Simulation summary

Compound, System, Functional, Remark, Length of the N–H bond [Å], Shortest N–Si bond length [Å], max. N-Si bond distance [Å], d(N–Si_ads) [Å]
non-crystalline Si3N4 functionalized with NH2 at 4.3 groups/nm² and NH at 4.3 groups/nm², "surface N atom (bonded to H and 2 Si, and to Si of the adsorbate; 1.0 Å below the adsorbate-free surface's top heavy atom) beside intact adsorbed SiH2I2, coverage 0.86 per nm²", r2SCAN+rVV10, "one small patch, and a learned potential made the glass; the surface is metastable, as it has a lower form; partly dissociated, with a bond stretched by over 18%", 1.03, 1.84, 1.86, 1.88